We ran r2SCAN meta-GGA on SmCu2Si2 (I4/mmm, No. 139) (wavelength: 633, thickness: 10) and found that its least plasma energy over polarisations is 5.20 eV, its ratio of the second-greatest to the greatest of the three principal plasma energies is 0.97, its reflectance at 633 nm is 53 %, its plasmonic quality −ε1/ε2 at 633 nm is 0.00, its lightness L* is 75 and its redness a* is 4.